## CrAl3O6 [R3, No. 146]
r2SCAN+U results
formation energy from the elements: -3.13 eV/atom

## hexagonal iron germanide [P6/mmm, No. 191]
r2SCAN results
formation energy from the elements: 0.01 eV/atom